[r2SCAN with spin–orbit coupling] Cu₄FeSc₅ (space group P4/mmm): magnetocrystalline anisotropy constant = -0.26 MJ/m³, magnetocrystalline anisotropy (MCA) = -0.27 meV per magnetic atom
[r²SCAN] HfZrAuIn (space group P4mm), 197Au Mössbauer spectrum: quadrupole splitting ΔEQ of Au = -2.15 mm/s, Vzz(Au) = -20.3 ×10²¹ V/m², Au quadrupolar asymmetry parameter ηQ = 0.00
[r2SCAN+rVV10] Br₄Cs₂I₂Ir (space group I4/mmm): magnitude of the spin contribution to the iridium magnetic moment in the presence of SOC = 0.25 Bohr magnetons, total spin mag. moment incl. SO coupling = 0.62 μB per formula unit
[HSE06 with spin–orbit coupling] AgIn5Se8 (space group P-42m): intrinsic carrier concentration ni at T = 600 K = 5.5e+14 cm⁻³
[r²SCAN] Pt₃Ti (space group P6₃/mmc): Vzz(Pt) = 9.16 ×10²¹ V/m², Pt quadrupolar asymmetry parameter ηQ = 0.36
[r²SCAN] Au₂La₅Sn (space group I4/mcm), 197Au Mössbauer parameters: quadrupole splitting ΔEQ of Au = 0.96 mm/s, Vzz(Au) = 8.52 ×10²¹ V/m², Au quadrupolar asymmetry parameter ηQ = 0.64
[r²SCAN] KAlP4O12 (space group C2/m), at 600 K: cutoff frequency for 50% of the phonon heat transport in 100 nm grains = 134 1/cm, cutoff frequency for 90% of the phonon heat transport in 100 nm grains = 721 1/cm
[r²SCAN] YIrGa2 (space group Cmcm): Vzz(Ir) = 11.6 ×10²¹ V/m², Ir quadrupolar asymmetry parameter ηQ = 0.68, magnitude of the Ir quadrupole coupling constant = 229 MHz, maximum iridium nuclear quadrupole resonance (NQR) frequency = 123 MHz